First-principles data

Calculations on Ca3GeBr2 (space group Immm) with r²SCAN yield an optical permittivity ε_opt of 7.72.
With r²SCAN, we obtain for elpasolite-type F6GaK2Na an optical permittivity ε_opt of 2.00, a lowest Γ-point optical vibrational wavenumber of 25 cm^-1, a maximum zone-center phonon frequency with LO-TO splitting of 560 cm^-1 and an average polar-mode frequency ⟨ω⟩ of 133 cm^-1.
With r²SCAN, we obtain for Li2GeO3 (lithium metagermanate) (space group Pna21) an optical permittivity ε_opt of 2.88, a lowest Γ-point optical vibrational wavenumber of 99 cm^-1, a maximum zone-center phonon frequency with LO-TO splitting of 878 cm^-1 and an average polar-mode frequency ⟨ω⟩ of 412 cm^-1.
With r²SCAN, we obtain for AgCa2LaS4 (space group Cmmm) an optical permittivity ε_opt of 5.62, a wavenumber of the softest optical phonon of 23 cm^-1, a maximum zone-center phonon frequency with LO-TO splitting of 316 cm^-1 and a vibrational frequency of Ag with all other atoms fixed of 33 cm^-1.
With r²SCAN, we obtain for FI2KO5 (space group Pc) an optical permittivity ε_opt of 3.17.
Calculations on BeBrCl (space group C2/m) with PBE+D3 yield an optical permittivity ε_opt of 2.86, a lowest Γ-point optical vibrational wavenumber of 55 cm^-1, a maximum zone-center phonon frequency with LO-TO splitting of 642 cm^-1, a combined spectral width of the hyperbolic regions of 159 cm^-1 and a frequency of the softest polar mode of 462 cm^-1.
With r²SCAN, we obtain for N2SrZn2 (space group P-3m1) an optical permittivity ε_opt of 7.35, a wavenumber of the softest optical phonon of 129 cm^-1, a maximum zone-center phonon frequency with LO-TO splitting of 519 cm^-1 and a frequency of Sr vibrating in phase with its periodic images of 147 cm^-1.
Calculations on BaF5IPb2 (space group P4/nmm) with r²SCAN yield an optical permittivity ε_opt of 3.83, a wavenumber of the softest optical phonon of 33 cm^-1 and a maximum vibrational wavenumber of 373 cm^-1.
With r²SCAN, we obtain for O21P6SiTh2 (space group P21) an optical permittivity ε_opt of 2.72, a lowest Γ-point optical vibrational wavenumber of 35 cm^-1 and a maximum zone-center phonon frequency with LO-TO splitting of 1286 cm^-1.
Calculations on BGeNaO4 (space group R3c) with r²SCAN yield an optical permittivity ε_opt of 2.40.
With r²SCAN, we obtain for Hg3S3SeTl2 (space group Cc) an optical permittivity ε_opt of 8.78.
Calculations on perovskite holmium scandate with r²SCAN yield an optical permittivity ε_opt of 4.35, a lowest Γ-point optical vibrational wavenumber of 78 cm^-1, a maximum zone-center phonon frequency with LO-TO splitting of 705 cm^-1 and an average polar-mode frequency ⟨ω⟩ of 158 cm^-1.